First-principles data

r2SCAN+rVV10 run on RbKTe₂ (Pmc2₁) finished: mass density = 4.28 g/cc, energy relative to competing phases = 6 meV/atom, cohesive energy of the solid = 2.71 eV/atom
r2SCAN run on Ba₅Cr₅O₁₄ (P3̄m1) finished: mass density = 5.71 g/cc, energy relative to competing phases = -11 meV/atom, cohesive energy of the solid = 5.52 eV/atom